HSE06 predicts that AlN (aluminium nitride) (Fm-3m, no. 225) (remark: doubtful: it includes the strain energy of another functional's geometry) has a ΔH_f of -1.40 eV atom⁻¹. Experimentally, AlN (hexagonal, P63mc) has a formation enthalpy of -1.65 eV/atom (298.15 K).

PET-MAD-S 1.6 (machine-learned potential) predicts that Fr2NbSeBr5 (I4mm) has a cell volume per atom of 35.7 Å3/atom.

LDA gives LaCuC2 (Amm2, no. 38) an average DOS within approximately ±0.2 eV of the Fermi level of 0.278 states/eV per atom and an average Fermi velocity of 4.225 10⁵ m/s.

MACE-MPA-0 (machine-learned potential) gives Ga4AlP4Sb (Imm2) (-2% biaxial strain in the (001) plane) (remark: without LO-TO splitting) a top zone-centre optical mode of 428 cm^-1.

PBEsol predicts that NaCa2AgBr6 (R3, no. 146) has an electron effective mass m* of 0.34 m₀.

PET-MAD-S 1.6 (machine-learned potential) gives Sc4InN2S (P-6m2) (remark: without LO-TO splitting) a top zone-centre optical mode of 446 cm^-1.

r2SCAN gives ordered Zr2Si0.5Sn0.5 (I422, no. 97) an electron-phonon resistivity at 300 K of 27.5 μΩ-cm.

HSE06 predicts that MgRuAl (Pmmm, no. 47) has an incompressibility of 105 GPa.

PBEsol gives Cs2TiCl4Br2 (C2/m, no. 12) a static k value of 8.9.

PBEsol predicts that BeCd5S4Se2 (Cm, no. 8) (remark: doubtful) has a static k value of 10.3.

r2SCAN predicts that ordered Na0.5Li0.5SnCl3 (R3, no. 146) has an elastic tensor component C13 of 4.77 GPa, an elastic tensor component C33 of 12.97 GPa, an elastic tensor component C44 of 5.21 GPa, a Poisson's ratio from the Hill-averaged bulk and shear moduli of 0.292, a polycrystalline P-wave velocity of 2.423 km s⁻¹ and a shear sound speed (polycrystalline) of 1.312 km s⁻¹.

SOGGA predicts that WMoPt2 (P4/mmm) has a lowest optical phonon frequency at Γ (imaginary shown as negative) of 97.23 cm^-1.

PET-OMat-S+D3(BJ) (machine-learned potential) gives LiZnP (F-43m) an incompressibility of 74 GPa.

BEEF-vdW gives PtNb2S4Se2 (C2/m, no. 12) a ΔH_f of -0.82 eV atom⁻¹.

HSE06 predicts that Ba4SbI2Cl3 (Cm, no. 8) (remark: doubtful: the cell and its end members may not have kept one structure) has a mixing energy relative to Ba4SbI5 and Ba4SbCl5 in the C2/m structure of 18.49 meV atom⁻¹.

MACE-MPA-0 (machine-learned potential) gives VWRhPt (Pmmm) a cell volume per atom of 14.7 Å3/atom.

HSE06 gives ordered PbSe0.75Te0.25 (Cmmm, no. 65) a calculated smallest valence-to-conduction band gap at the same k-point of 0.659 eV.

r2SCAN gives LaNi2SbC (Cmcm) a cell volume per atom of 17.0 Å3/atom.

PET-OMat-S (machine-learned potential) predicts that Ti3Sn (Pm-3m, no. 221) ((001)-plane biaxial strain: +1.6%, cell clamped out of plane) has an energy difference ΔE with respect to the unstrained lattice of 4.290 meV atom⁻¹ and an average of the two in-plane principal stresses (tension taken as positive) of 2.753 GPa.

r2SCAN gives W3VSi2C6 (P3m1, no. 156) a lattice parameter a of 3.113 Å, a c-axis lattice parameter of 16.80 Å, a ρ_calc of 8.605 g/cc, a mean NN distance of 1.947 Å, a smallest first-neighbour distance of silicon of 1.881 Å and a largest Si–ligand distance in the first coordination shell of 1.958 Å.

PBEsol predicts that FeTaF6 (Fm-3m, no. 225) (-1% [001] uniaxial strain) has an average DOS within approximately ±0.2 eV of the Fermi level of 0.592 states/eV per atom, an electron spin polarization in an energy window around E_F of -100 %, a max. atomic spin moment m_s of 3.268 Bohr magnetons, an energy difference ΔE with respect to the unstrained lattice of 0.677 meV atom⁻¹ and a σ (uniaxial, tension positive) of -1.465 GPa.

r2SCAN predicts that Ti4Si3Pt (Cmmm) (on the lattice of Ti4Si3Ge) has an average DOS within approximately ±0.2 eV of the Fermi level of 0.894 states/eV per atom.

HSEsol gives γ-iron disilicide (biaxially strained by -1% in the (111) plane) an average DOS within approximately ±0.2 eV of the Fermi level of 0.620 states/eV per atom, an average Fermi velocity of 5.629 10⁵ m/s, an energy difference ΔE with respect to the unstrained lattice of -0.180 meV atom⁻¹ and an average of the two in-plane principal stresses (tension taken as positive) of -0.344 GPa.

HSE06 predicts that LaCdSi2 (P-3m1, no. 164) has an elastic tensor component C33 of 106.5 GPa, an elastic tensor component C44 of 27.00 GPa, a Poisson's ratio from the Hill-averaged bulk and shear moduli of 0.298, a polycrystalline P-wave velocity of 4.540 km s⁻¹, a shear sound speed (polycrystalline) of 2.437 km s⁻¹ and a Debye temperature (elastic) of 284.2 K.